Computed values

Within MACE-MPA-0 (machine-learned potential), Ga2AgLi (P2/m, No. 10) is found to have a shear modulus (VRH average) of 17.09 GPa, an E_Hill of 45.96 GPa, a ν (Hill average) of 0.345, a speed of sound (longitudinal, polycrystalline) of 3.356 km s⁻¹, a transverse elastic wave velocity in the polycrystal of 1.632 km s⁻¹ and an elastic Debye temperature θD of 214.6 K. Within DFT (PBE), MgCd2O3 (Cmc21) (on the lattice of MgZn2O3) is found to have a mean nearest-neighbour (NN) spacing of 1.979 Å and a mean distance between the cadmium site and the 4 closest atoms of 2.170 Å. Within DFT (PBEsol), ordered Sc0.5In0.25Al0.25N (R-3m, No. 166) ((0001) in-plane biaxial strain of +2.4%) is found to have an out-of-plane strain ε⊥ for the (0001) orientation of -1.162 %. GeScGaS4 (R3m, No. 160) was studied in DFT (r2SCAN) (remark: doubtful: the gap is so narrow that the bands may be crossed or inverted), where its calculated min. direct gap equals 1.149 eV. cryolite-type LuNa3F6 (P21/c, No. 14) was studied in DFT (r2SCAN), where its volume per atom equals 14 Å³ per atom. Within DFT (PBEsol), NiPt2CoSi4 (Pm, No. 6) (under uniaxial strain of -3% in the [001] direction) is found to have a lattice constant a of 5.333 Å, a b lattice parameter of 3.457 Å, a c of 5.664 Å, a calculated density of 9.862 g/cc, a mean nearest-neighbour (NN) spacing of 2.294 Å and a minimum first-shell distance around Co of 2.246 Å. W2SeTe3 (Pm) (-1.5% uniaxial strain along [010]) was studied in r2SCAN+D3(BJ), where its lattice constant a equals 6.210 Å, its b lattice parameter equals 3.385 Å, its c equals 14.18 Å, its calculated density equals 9.265 g/cc, its mean nearest-neighbour (NN) spacing equals 2.674 Å and its minimum first-shell distance around Se equals 2.518 Å. GaBP2 (P3m1, No. 156) ((0001) in-plane biaxial strain of -0.8%) was studied in PET-OMat-S (machine-learned potential), where its minimum optical phonon frequency ω_min at the Γ point (imaginary modes negative) equals 126.5 cm^-1. Sn2CGe (P3m1) (+1% uniaxial strain along [0001]) was studied in PET-OMat-S (machine-learned potential), where its volume per atom equals 23 Å³ per atom. MgCdZnO3 (P3m1) was studied in MACE-MPA-0 (machine-learned potential), where its volume per atom equals 11 Å³ per atom. NbV2TiO8 (Cmmm, No. 65) ((001) in-plane biaxial strain of -1.5%) was studied in DFT (PBEsol), where its volume per atom equals 10 Å³ per atom. Ruddlesden-Popper SnSr2O4 (I4/mmm, No. 139) ((001) in-plane biaxial strain of +1.5%) was studied in DFT (PBE), where its out-of-plane strain ε⊥ for the (001) orientation equals -0.933 %. GaAlAs2 (P3m1) was studied in PET-MAD-S 1.6 (machine-learned potential) (remark: without LO-TO splitting), where its highest phonon wavenumber at q = 0 (without LO–TO splitting) equals 379 cm^-1. Within DFT (PBE), Zn2Ca2MgO5 (R3m, No. 160) is found to have a calculated energy band gap of 1.5 eV. Within WC, PdNiGe (P4/nmm, No. 129) is found to have a calculated energy band gap of 0.0 eV. Co3Ti3GeSi2 (P-6, No. 174) was studied in DFT (PBE), where its lattice constant a equals 6.094 Å, its c equals 3.699 Å, its calculated density equals 6.269 g/cc and its mean nearest-neighbour (NN) spacing equals 2.421 Å.